{"formula": "Cs2NiMoSe4", "sg": "Fddd", "xc": "r²SCAN+rVV10", "volume per atom [Å³/atom]": 31.2}
{"formula": "Ba2Cu2ThSe5", "sg": "C2/m", "xc": "r²SCAN+rVV10", "average QTAIM atomic volume of Ba [Å³]": 26.7, "average QTAIM atomic volume of Cu [Å³]": 14.7, "average QTAIM atomic volume of Th [Å³]": 21.4, "average QTAIM atomic volume of Se [Å³]": 31.7}
{"formula": "SrCu6Ge2", "sg": "P4/mmm", "xc": "r2SCAN", "imaginary part of the dielectric constant due to interband transitions at 3 eV": 7.8, "imaginary part of the dielectric constant due to interband transitions at 5 eV": 6.0}
{"formula": "MoO3·H2O", "sg": "P-1", "xc": "r²SCAN+rVV10", "average electron effective mass [m₀]": 6.50}
{"formula": "Sr2CaMgSe4", "sg": "P2/m", "xc": "r²SCAN+rVV10", "energy separation ΔE to the next valence band [eV]": 0.01}
{"formula": "La2Ni4Sn3Sb", "sg": "P-4m2", "xc": "r2SCAN", "real relative permittivity (n² − k²) at 633 nm": -0.68, "Im(ε) at 633 nm": 14}
{"formula": "LaHfCu", "sg": "P4/nmm", "xc": "r2SCAN", "K0 [GPa]": 63}
{"formula": "CoIr4", "sg": "I4/m", "xc": "r2SCAN", "K0 [GPa]": 332}
{"formula": "CaPuN2", "sg": "R-3m", "xc": "r2SCAN", "average QTAIM atomic volume of Ca [Å³]": 12.4, "average QTAIM atomic volume of Pu [Å³]": 16.8, "average QTAIM atomic volume of N [Å³]": 15.6}
{"formula": "C26H22N6", "sg": "P-1", "xc": "r²SCAN+rVV10", "energy separation ΔE to the next valence band [eV]": 0.20}
{"formula": "Na2NbF6", "sg": "P42/mnm", "xc": "r2SCAN", "electron DOS mass mde [m₀]": 33, "conduction-band effective DOS at room temperature [cm⁻³]": 4.7e+21, "energy distance to the next-lowest conduction band with the same spin orientation [eV]": 0.00, "separation between the spin-up and spin-down conduction band minima [eV]": 0.51, "DOS effective mass m*_DOS (holes) [m₀]": 31, "valence band effective density of states Nv at room temperature [cm⁻³]": 4.4e+21}
{"formula": "Y4Ru3", "sg": "I-43m", "xc": "r2SCAN", "yttrium 4d occupation number per atom": 2.0, "centre of gravity of the occupied Y 4d states with respect to the Fermi energy [eV]": -1.91, "ruthenium 4d occupation number per atom": 7.6, "centre of gravity of the occupied Ru 4d states with respect to the Fermi energy [eV]": -1.69}